DFT results

At the rev-vdW-DF2 level, the band of the bend of OH bonded to Hf and Ti (one mode per cell) at the reacting site after the step Hf-O-H* + TiCl4 → Hf-O-TiCl3* + HCl (earlier: HfCl4 binds at O-H and loses Cl as HCl, then H2O replaces the grafted group's Cl with OH, releasing HCl (three times)) on α-cristobalite SiO2(101) with 4.9 single silanols per nm² (1.6 nm² cell) (remark: not checked against measurements; the product may have lower forms) shows an IR band intensity per simulation cell (electric field along the surface normal) of 91 km/mol.